First-principles data

| Formula | Symmetry | Theory | Result |
|---|---|---|---|
| rhombohedral RhPt3Al4 | R3, #146 | r2SCAN | zz component of the Pt electric-field-gradient tensor in its principal axis system 5.19 ×10²¹ V/m²; Pt quadrupolar asymmetry parameter ηQ 0.57 |
| CaHg2TeO6 | R-3 | r2SCAN | zz component of the Hg electric-field-gradient tensor in its principal axis system 42.3 ×10²¹ V/m²; Hg quadrupolar asymmetry parameter ηQ 0.00 |